Calculated properties

At the PBE0-D3(BJ) level, the gas-phase reaction Y(Me-amd)3 → Y(Me-amd)2 + Me-amd (Me-amd: N,N'-dimethylacetamidinato) shows a shortest Y-N distance to the leaving group in the reactant geometry of 2.348 Å, a longest Y-N bond length to the leaving ligand in the reactant of 2.352 Å, a total Wiberg-Mayer bond order to the dissociating ligand of 0.86, an atoms-in-molecules (AIM) charge on the leaving ligand in the reactant of -0.74 e and a bond snapping energy (electronic, unrelaxed fragments) of 496 kJ/mol.